{"formula": "monoclinic ordered W₀.₇₅Mo₀.₂₅SeS", "sg": "No. 6", "xc": "HSEsol", "theoretical E_gap [eV]": 1.3}
{"formula": "TlSbTe2", "sg": "R-3m", "case": "(11-20) surface, 4.5 Å film", "xc": "PBE", "theoretical E_gap [eV]": 1.2}
{"formula": "GeSc2SeTe3", "sg": "Imm2", "case": "(010) surface, 8.6 Å film", "xc": "HSEsol", "theoretical E_gap [eV]": 0.7}
{"formula": "orthorhombic Ga₂AlSb₃", "sg": "No. 44", "case": "(100) face, 4.3 Å thick layer", "xc": "optB88-vdW", "theoretical E_gap [eV]": 1.2}